Calculated properties

Ca2MgPd2 (Immm) / PBEsol + Boltzmann transport (remark: the same calculation in r2SCAN missed its lab check) / electrical resistivity due to phonon scattering at 673 K, current along a: 13.1 μΩ-cm / ρb(673 K), phonon-limited: 15.5 μΩ-cm / phonon-limited electrical resistivity along c at 673 K: 19.5 μΩ-cm / ρph,avg at 673 K (average over directions): 15.6 μΩ-cm
Ir3Mo (P63/mmc) / RPBE + Boltzmann transport (remark: the same calculation in r2SCAN missed its lab check) / electrical resistivity due to phonon scattering at 673 K, current along a: 37.8 μΩ-cm / phonon-limited electrical resistivity along c at 673 K: 36.4 μΩ-cm / ρph,avg at 673 K (average over directions): 37.3 μΩ-cm
In3Ni2 (P-3m1) / PBEsol + Boltzmann transport (remark: the same calculation in r2SCAN missed its lab check) / electrical resistivity due to phonon scattering at 673 K, current along a: 14.9 μΩ-cm / phonon-limited electrical resistivity along c at 673 K: 21.8 μΩ-cm / ρph,avg at 673 K (average over directions): 16.7 μΩ-cm
NiAs-type BiNi (P63/mmc) / PBEsol + Boltzmann transport (remark: the same calculation in r2SCAN missed its lab check) / electrical resistivity due to phonon scattering at 673 K, current along a: 19.6 μΩ-cm / phonon-limited electrical resistivity along c at 673 K: 28.2 μΩ-cm / ρph,avg at 673 K (average over directions): 21.9 μΩ-cm
MnP-type RhSi / r2SCAN + Boltzmann transport (remark: this method missed its lab check) / electrical resistivity due to phonon scattering at 673 K, current along a: 555 μΩ-cm / ρb(673 K), phonon-limited: 59.5 μΩ-cm / phonon-limited electrical resistivity along c at 673 K: 166 μΩ-cm / ρph,avg at 673 K (average over directions): 122 μΩ-cm